Calculated properties

The (100) surface of Na3In2(PO4)3 (C2/c) (ending in O over 2 O, from the bulk band edges) was studied in HSE06, where its ionization potential equals 8.85 eV. a H6LaO6P3(101) slab (P-1) (terminated by H (out of H2O) over PO, H, H, H, HO (out of H2O) and PO, from the bulk band edges) was studied in r2SCAN, where its ionization potential equals 6.64 eV. The (103) surface of tetragonal LaOCl (P4/nmm) (ending in Cl over LaO, from the bulk band edges) was studied in HSE06, where its ionization potential equals 7.01 eV. Within r2SCAN, a CaMg5Se6(131) slab (C2/m) (terminated by CaMg5Se5 over Se, from the bulk band edges) is found to have an ionization potential of 5.19 eV. Within HSE06, the (113) surface of rorisite (CaClF) (P4/nmm) (terminated by Cl over Ca, from the bulk band edges) is found to have an ionization potential of 7.99 eV. a 6H-SZn(10-10) slab (terminated by SZn over SZn, from the bulk band edges) was studied in r2SCAN, where its ionization potential equals 6.60 eV. In the lab, SZn (phase not stated) shows an ionisation energy of 7.5 eV (photothreshold). Within r2SCAN, a monoclinic AgO(111) slab (terminated by O over 2 Ag, from the bulk band edges) is found to have an ionization potential of 5.95 eV. a C26H36Cd2N2S6(010) slab (P-1) (terminated by H over Cd, from the bulk band edges) was studied in r2SCAN+rVV10, where its ionization potential equals 5.47 eV. an Al2MgN4Si(102) slab (I-42m) (terminated by 2 N over MgAl2Si, from the bulk band edges) was studied in r2SCAN, where its ionization potential equals 6.08 eV. a BeMgSe2(110) slab (I-42d) (terminated by Se over MgBe, from the bulk band edges) was studied in r2SCAN, where its ionization potential equals 6.22 eV. a GdO24Y15(110) slab (C2) (terminated by YO2 over Y2O2, YO2 and Y, from the bulk band edges) was studied in r2SCAN, where its ionization potential equals 5.19 eV. an ordered AgCd0.5Zn1.5GaS4(001) slab (P1) (terminated by AgGaS2 over S, from the bulk band edges) was studied in HSE06, where its ionization potential equals 6.58 eV.